Simulation summary

According to evGW0@r2SCAN, Zn4As5P3 (P1) has a photon energy at which the absorption coefficient reaches 10 μm⁻¹ of 2.815 eV, an optical reflectivity at a wavelength of 589 nm of 28.75 %, a n(589 nm) of 3.312, an imaginary part of the refractive index at 589 nm of 0.000, a n(193 nm) of 2.385 and an imaginary part of the refractive index at 193 nm of 2.622. At the DFT (PBEsol) level, the (001) AgBa2O4 surface (I4/mmm) (6.4 Å slab) (remark: doubtful: the average over energy may be far from the value at the Fermi level itself, and can even change the other way) shows a density of states within about 0.2 eV of the Fermi energy of 0.559 states/eV per atom. At the rVV10 level, Sb replacing Ca in CaO (1 out of 16) (remark: doubtful: it includes the strain energy of another functional's geometry) shows an energy of substitution of 6.9 eV. According to DFT (LDA), ZnZrSc4 (P4/mmm) has a density of states within about 0.4 eV of the Fermi energy of 1.377 states/eV per atom. According to DFT (r2SCAN), Mn replacing Ti in ilmenite-type TiNiO3 (7.14% Mn substitution) (remark: not the ground state) has a total magnetic moment per cell of 31 Bohr magnetons and a maximum local spin moment of 2.713 Bohr magnetons. According to PET-OMAD-S (machine-learned potential), Zn3Cd2SSe4 (C2) has an incompressibility of 60 GPa. According to hybrid DFT (HSE06), the (100) surface of GdRu4Sn6 (I-42m) (10.2 Å film) has a calculated bandgap energy of 0.0 eV. According to r2SCAN+D3(BJ), Zn replacing Al in K2H2AlOF5 (Cmcm) (1 out of 4) (remark: doubtful: it relaxed to a cell whose proportions differ from the given one's by over 8%) has a total magnetic moment per cell of 1 Bohr magnetons and a maximum local spin moment of 0.270 Bohr magnetons. According to DFT (r2SCAN), Cd substituting for Co in Cr2CoGaO6 (R3) (1 in 4) (remark: doubtful: the cells may be in different spin or electronic states, so their differences needn't come from the stated change) has a calculated largest energy gap near the Fermi level of 0.888 eV. At the optB88-vdW level, ZrHf2SSe3Te2 (Cm) (remark: doubtful: it includes the strain energy of another functional's geometry) shows a ΔH_mix relative to Hf3SSe3Te2 (Cm) and Zr3SSe3Te2 (Cm) of -0.481 meV per atom. According to DFT (r2SCAN), a neutral Ga antisite on the Al site in AlGa2Ca (Pnma) (relative to the pure elements, supercell of 32 atoms) has a defect formation enthalpy ΔHf of 0.0 eV. At the TM level, SbSeS (Cm) (remark: doubtful: it includes the strain energy of another functional's geometry) shows a ΔH_mix relative to SbSe2 (C2/m) and SbS2 (C2/m) of 9.265 meV per atom. According to r2SCAN+rVV10, Ni substituting for Rh in RhAuSn2 (P-3m1) (1 in 9) has an energy of substitution of 0.6 eV. According to BEEF-vdW, PtNiSi (P4/nmm) has a density of states within about 0.4 eV of the Fermi energy of 0.201 states/eV per atom. At the hybrid DFT (HSE06) level, the (100) MgCa4 surface (I4/m) (9.6 Å slab) (remark: doubtful: it includes the strain energy of another functional's geometry) shows a surface formation energy of 0.6 J m-2. According to DFT (r2SCAN), S replacing N in Mo3TiZr2N6 (P312) (1 out of 18) (remark: doubtful: the cells may differ in a second way, such as a distortion that only some of them made, so their differences needn't come from the stated change) has a density of states within about 0.4 eV of the Fermi energy of 0.319 states/eV per atom. At the DFT (r2SCAN) level, Cd3Zn2MgSeSTe4 (Cm) shows an average distance from Mg to its 4 nearest neighbors of 2.673 Å and an average distance from Zn to its 4 nearest neighbors of 2.571 Å. According to r2SCAN+SOC, the (110) PtRh2 surface (I4/mmm) (9.5 Å slab) has a density of states within about 0.2 eV of the Fermi energy of 1.627 states/eV per atom. According to DFT (r2SCAN), Cl replacing C in GaHf4GeC2 (P-6m2) (1 out of 8) has a density of states within about 0.4 eV of the Fermi energy of 0.339 states/eV per atom. According to hybrid DFT (HSE06), the (11-20) CrLiSe2 surface (R-3m) (3.7 Å slab) has a vacuum work function of 5.2 eV. According to hybrid DFT (HSE06), Hg11GaMg4Te16 (I-42m) has a calculated largest energy gap near the Fermi level of 0.629 eV and a calculated energy gap between occupied and unoccupied states of 0.000 eV. According to MS0, Al2U3Si3 (I4cm) has a density of states within about 0.4 eV of the Fermi energy of 1.629 states/eV per atom. According to DFT (LDA), Mg4Pd2GaAl (P-6m2) (remark: doubtful: it includes the strain energy of another functional's geometry) has a formation energy from the elements of -0.5 eV per atom. At the vdW-DF2 level, the (100) Al2BaGe2 surface (I4/mmm) (8.5 Å slab) (remark: doubtful: it includes the strain energy of another functional's geometry) shows a surface formation energy of 0.6 J m-2. According to BEEF-vdW, a neutral Nb-on-Zr antisite in Zr2TaNbTe8 (P-3m1) (36-atom cell, from the pure elements) (remark: doubtful: it includes the strain energy of another functional's geometry) has a defect formation enthalpy ΔHf of 1.4 eV. At the hybrid DFT (HSE06) level, the (110) Al3AgCo2 surface (P4/mmm) (4.0 Å slab) shows a calculated bandgap energy of 0.0 eV. According to DFT (r2SCAN), Pt replacing Ni in δ-Ni2Al3 (1 out of 12) has an energy of substitution of -0.9 eV. According to HSE03, L12 Pd3Fe has a calculated bandgap energy of 0.0 eV. In experiments on it, the band gap is 0 eV (a metal, no gap). According to hybrid DFT (HSE06), the (110) PbSrSe2 surface (P4/mmm) (15.4 Å slab) (remark: doubtful) has a surface formation energy of 0.2 J m-2. At the DFT (r2SCAN) level, Te replacing Ga (site 1 of 2) in hexagonal Ga2S3 (P6_1) (1 out of 12) shows an a of 6.588 Å, a unit-cell parameter c of 18.14 Å, an average bond length at the dopant site (4 nearest neighbors) of 2.745 Å and a per-atom volume change ΔV/V0 of 3.634 %. According to PET-OMat-S (machine-learned potential), Ni replacing Co in CoFe5 (P4/mmm) (1 out of 4) has an energy of substitution of 0.3 eV. According to HISS, the (110) InRu3Nb2 surface (P4/mmm) (9.0 Å slab) has a vacuum work function of 4.7 eV.